Calculated properties

RPBE + Boltzmann transport gives NiAs-type PtBi (remark: the same calculation in r2SCAN missed its lab check) a ρ_a(295 K), phonon-limited of 11.1 uOhm cm, an electron-phonon resistivity at 295 K along [001] of 16.5 uOhm cm and an orientationally averaged phonon-limited resistivity at 295 K of 12.5 uOhm cm.
RPBE + Boltzmann transport predicts that cuprostibite (Cu2Sb) (remark: the same calculation in r2SCAN missed its lab check) has a ρ_a(295 K), phonon-limited of 11.6 uOhm cm, an electron-phonon resistivity at 295 K along [001] of 13.3 uOhm cm and an orientationally averaged phonon-limited resistivity at 295 K of 12.1 uOhm cm.
RPBE + Boltzmann transport with electron-phonon scattering gives L12 Al3Lu (remark: the same calculation in r2SCAN missed its lab check) a ρ_ph(295 K) of 9.13 uOhm cm and an electron mean free path λ at 295 K, from the ρλ product and the phonon-limited resistivity of 13.7 nm.
RPBE + Boltzmann transport gives Ag in Fm-3m, No. 225 a ρ_ph(295 K) of 2.15 uOhm cm, a ρ_ph(373 K) of 2.74 uOhm cm and a ρ_ph(673 K) of 4.97 uOhm cm.
RPBE + Boltzmann transport gives LiAg2Ge in Fm-3m, No. 225 (remark: the same calculation in r2SCAN missed its lab check) a ρ_ph(295 K) of 15.5 uOhm cm, a ρ_ph(373 K) of 19.8 uOhm cm and a ρ_ph(673 K) of 36.0 uOhm cm.
PBEsol + Boltzmann transport with electron-phonon scattering gives delafossite CoPdO2 in R-3m (remark: the same calculation in r2SCAN missed its lab check; may not be converged) a ρ_a(295 K), phonon-limited of 2.97 uOhm cm, an electron-phonon resistivity at 295 K along [001] of 477 uOhm cm, a phonon-limited resistivity 3/Tr(σ) at 295 K of 4.44 uOhm cm and an electron mean free path λ at 295 K, from the ρλ product and the phonon-limited resistivity of 44.8 nm.
PBEsol + Boltzmann transport with electron-phonon scattering predicts that AuCu3-type YIn3 (remark: the same calculation in r2SCAN missed its lab check) has a ρ_ph(295 K) of 12.6 uOhm cm and an electron mean free path λ at 295 K, from the ρλ product and the phonon-limited resistivity of 8.76 nm.
r2SCAN with spin–orbit coupling + Boltzmann transport predicts that TaB in Cmcm (remark: the same calculation in r2SCAN missed its lab check) has a ρ_a(295 K), phonon-limited of 14.3 uOhm cm, an electron-phonon resistivity at 295 K along [010] of 9.67 uOhm cm, an electron-phonon resistivity at 295 K along [001] of 9.69 uOhm cm and an orientationally averaged phonon-limited resistivity at 295 K of 10.8 uOhm cm.
PBEsol + Boltzmann transport with electron-phonon scattering gives NiAs-type NbS (remark: the same calculation in r2SCAN missed its lab check; the lattice has imaginary phonons at 295 K in one or more functionals; may not be converged) a ρ_a(295 K), phonon-limited of 34.6 uOhm cm, an electron-phonon resistivity at 295 K along [001] of 33.1 uOhm cm, a phonon-limited resistivity 3/Tr(σ) at 295 K of 34.1 uOhm cm and an electron mean free path λ at 295 K, from the ρλ product and the phonon-limited resistivity of 2.26 nm.
RPBE + Boltzmann transport predicts that AlB2-type VB2 (remark: the same calculation in r2SCAN missed its lab check) has a ρ_a(295 K), phonon-limited of 9.57 uOhm cm, an electron-phonon resistivity at 295 K along [001] of 7.04 uOhm cm and an orientationally averaged phonon-limited resistivity at 295 K of 8.55 uOhm cm.
r2SCAN + Boltzmann transport with electron-phonon scattering gives B2 RhGa (remark: this method missed its lab check) a ρ_ph(295 K) of 12.0 uOhm cm and an electron mean free path λ at 295 K, from the ρλ product and the phonon-limited resistivity of 11.9 nm.
r2SCAN + Boltzmann transport with electron-phonon scattering gives rock-salt TaC in Fm-3m (remark: this method missed its lab check; the phonons aren't converged) a ρ_ph(295 K) of 20.9 uOhm cm and an electron mean free path λ at 295 K, from the ρλ product and the phonon-limited resistivity of 3.34 nm.